First-principles data

LDA run on Sr2AlVO6 [Fm-3m] (remark: doubtful) finished: electron effective mass = 1.12 m₀
PBEsol run on Ge4RuP4 [P1] (remark: doubtful) finished: electron effective mass = 0.22 m₀
r2SCAN run on LuHfNO2 [I212121] finished: electron effective mass = 0.51 m₀
r2SCAN+D3(BJ)-ATM run on La6N2O2Se3S [Cm] finished: electron effective mass = 0.95 m₀
r2SCAN run on MgGe4Se5 [C2/m] (remark: doubtful) finished: electron effective mass = 0.24 m₀
PBEsol+D3(BJ) run on ordered In0.2Al0.8P [Cm] (remark: doubtful) finished: electron effective mass = 0.33 m₀
LDA run on BeSeO4 [I-4] finished: electron effective mass = 0.72 m₀
r2SCAN run on BeZn5Se6 [P3m1] finished: electron effective mass = 0.15 m₀
r2SCAN run on LaScCu2O2Te2 [P4mm] finished: electron effective mass = 0.87 m₀
r2SCAN run on ordered ZnS0.6Te0.4 [C2] finished: electron effective mass = 0.15 m₀
mBJ run on BeCdSi2As4 [I-4] finished: electron effective mass = 0.29 m₀
HSE06 run on CaMgBiH [P4/nmm] finished: electron effective mass = 0.33 m₀
PBEsol run on GaInAl2O6 [P-3m1] finished: electron effective mass = 0.28 m₀
LDA run on LiTiNO [P-6m2] (remark: doubtful) finished: electron effective mass = 0.71 m₀
AM05 run on Rb2YbCl4 [I4/mmm] finished: electron effective mass = 0.43 m₀
r2SCAN run on Mg3Zn4Se7 [R3m] finished: electron effective mass = 0.16 m₀